{"compound": "Sn2ScLiO6", "space_group": "R3", "system": "+2.4% uniaxial strain along [0001]", "method": "LDA", "lowest ω_opt(Γ) (< 0 if imaginary) [cm^-1]": 167.3}
{"compound": "VMn2Si", "space_group": "Fm-3m", "system": "at 7.5 GPa", "method": "HSE06", "lowest ω_opt(Γ) (< 0 if imaginary) [cm^-1]": 275.6}
{"compound": "Cu3Au-type Ir3V", "system": "+3% uniaxial strain along [001]", "method": "PBEsol", "lowest ω_opt(Γ) (< 0 if imaginary) [cm^-1]": 99.19}
{"compound": "In3PtLa4", "space_group": "Pmm2", "method": "HSE06", "lowest ω_opt(Γ) (< 0 if imaginary) [cm^-1]": -31.02}
{"compound": "V3ZrC4", "space_group": "Pm-3m", "method": "WC", "lowest ω_opt(Γ) (< 0 if imaginary) [cm^-1]": 175.8}
{"compound": "Bi3Al3Cd2ZnSe3", "space_group": "Cm", "system": "on the lattice of ZnCd2Al3Bi3Te3", "method": "PBEsol", "lowest ω_opt(Γ) (< 0 if imaginary) [cm^-1]": 40.21}
{"compound": "BeHgS2", "space_group": "Cm", "method": "HSE06", "lowest ω_opt(Γ) (< 0 if imaginary) [cm^-1]": 26.80}
{"compound": "Mo2W2TiC5", "space_group": "P3m1", "method": "MACE-MPA-0 (machine-learned potential)", "lowest ω_opt(Γ) (< 0 if imaginary) [cm^-1]": 62.96}
{"compound": "Cd2Zn5Te7", "space_group": "R3m", "method": "PET-MAD-S 1.6 (machine-learned potential)", "lowest ω_opt(Γ) (< 0 if imaginary) [cm^-1]": 19.85, "orientation-averaged phonon thermal conductivity at 300 K [W/m-K]": 6.018, "lattice contribution to the thermal conductivity normal to the c axis at 300 K [W/m-K]": 6.904, "lattice thermal conductivity κ_L along c at 300 K [W/m-K]": 4.246, "κ_l,avg (300 K, no isotope scattering) [W/m-K]": 6.205}
{"compound": "TaTiN2", "space_group": "Pmmn", "method": "PBEsol", "lowest ω_opt(Γ) (< 0 if imaginary) [cm^-1]": 142.0, "λ_ep": 0.380, "electron mean free path λ (300 K) [nm]": 6.367}
{"compound": "AuBa2O2Cl", "space_group": "R-3m", "system": "-1% biaxial strain in the (11-20) plane", "method": "r²SCAN", "lowest ω_opt(Γ) (< 0 if imaginary) [cm^-1]": 44.13, "average electronic part of the relative permittivity": 3.501, "n_∞ (orientational average)": 1.871}
{"compound": "Cd2Zn3O5", "space_group": "Cm", "system": "-2.4% uniaxial strain along [100]", "method": "PET-MAD-S 1.6 (machine-learned potential)", "lowest ω_opt(Γ) (< 0 if imaginary) [cm^-1]": 53.52}
{"compound": "AgCuAl2O4", "space_group": "P-6m2", "system": "-2.4% biaxial strain in the (0001) plane", "method": "LDA+U", "lowest ω_opt(Γ) (< 0 if imaginary) [cm^-1]": 59.07, "average electronic part of the relative permittivity": 5.491, "n_∞ (orientational average)": 2.343, "optical anisotropy Δn (n_e − n_o)": -0.166}
{"compound": "AlNiFeTi", "space_group": "F-43m", "system": "+4.5% biaxial strain in the (001) plane, other dimensions held", "method": "PBEsol", "lowest ω_opt(Γ) (< 0 if imaginary) [cm^-1]": 177.6}
{"compound": "ordered Cd2Sn0.5Ge0.5O4", "space_group": "C2/m", "method": "r²SCAN", "lowest ω_opt(Γ) (< 0 if imaginary) [cm^-1]": 63.37}
{"compound": "SnTaZr2", "space_group": "Cmcm", "method": "HSE06", "lowest ω_opt(Γ) (< 0 if imaginary) [cm^-1]": 81.65}
{"compound": "L21 Fe2TiGe", "method": "r²SCAN", "lowest ω_opt(Γ) (< 0 if imaginary) [cm^-1]": 246.8}
{"compound": "AlB4P3As2", "space_group": "R3m", "method": "GFN1-xTB (tight binding)", "lowest ω_opt(Γ) (< 0 if imaginary) [cm^-1]": 50.75}
{"compound": "AlCuPdRh", "space_group": "F-43m", "system": "+1% biaxial strain in the (111) plane", "method": "r²SCAN", "lowest ω_opt(Γ) (< 0 if imaginary) [cm^-1]": 171.5}
{"compound": "Ca2Sb2O7 (calcium pyroantimonate)", "space_group": "P-1", "method": "PET-OMat-S (machine-learned potential)", "lowest ω_opt(Γ) (< 0 if imaginary) [cm^-1]": 67.44}
{"compound": "KB2NbO6", "space_group": "R-3", "method": "r²SCAN", "lowest ω_opt(Γ) (< 0 if imaginary) [cm^-1]": 118.1, "average electronic part of the relative permittivity": 3.420, "n_∞ (orientational average)": 1.849, "optical anisotropy Δn (n_e − n_o)": -0.323}
{"compound": "Be2PdO4", "space_group": "Cmmm", "method": "LDA", "lowest ω_opt(Γ) (< 0 if imaginary) [cm^-1]": -373.3, "average electronic part of the relative permittivity": 5.800, "n_∞ (orientational average)": 2.408}
{"compound": "Mn2LaGeSi", "space_group": "I4mm", "method": "SevenNet-0 (machine-learned potential)", "lowest ω_opt(Γ) (< 0 if imaginary) [cm^-1]": 105.1}
{"compound": "AgPt5", "space_group": "Cmmm", "method": "PBEsol", "lowest ω_opt(Γ) (< 0 if imaginary) [cm^-1]": 101.8}
{"compound": "ZrS2 (zirconium disulphide)", "space_group": "P63mc", "system": "-1.5% biaxial strain in the (0001) plane", "method": "HSE06+D3", "lowest ω_opt(Γ) (< 0 if imaginary) [cm^-1]": 16.13}
{"compound": "Cu2FeCa3O6", "space_group": "C2/m", "method": "r²SCAN", "lowest ω_opt(Γ) (< 0 if imaginary) [cm^-1]": 114.4}
{"compound": "Ba4SbTe2I", "space_group": "I4/mmm", "method": "PBEsol", "lowest ω_opt(Γ) (< 0 if imaginary) [cm^-1]": 38.22}
{"compound": "Cs2ZnCl4 (caesium tetrachlorozincate)", "space_group": "I4/mmm", "method": "r²SCAN", "lowest ω_opt(Γ) (< 0 if imaginary) [cm^-1]": -39.98}
{"compound": "Al4P3Sb", "space_group": "Amm2", "method": "r²SCAN", "lowest ω_opt(Γ) (< 0 if imaginary) [cm^-1]": 69.01, "orientation-averaged phonon thermal conductivity at 300 K [W/m-K]": 37.90, "κ_l,avg (300 K, no isotope scattering) [W/m-K]": 38.52}
{"compound": "ZnCu2Cl4", "space_group": "I-42m", "method": "HISS+SOC", "lowest ω_opt(Γ) (< 0 if imaginary) [cm^-1]": 55.83}
{"compound": "Al2B5N6P", "space_group": "R3m", "system": "+3% biaxial strain in the (0001) plane, other dimensions held", "method": "PBEsol", "lowest ω_opt(Γ) (< 0 if imaginary) [cm^-1]": 110.7}
{"compound": "K2Na2ZrS3Se", "space_group": "Cm", "method": "r²SCAN", "lowest ω_opt(Γ) (< 0 if imaginary) [cm^-1]": 55.16, "average electronic part of the relative permittivity": 2.867, "n_∞ (orientational average)": 1.693}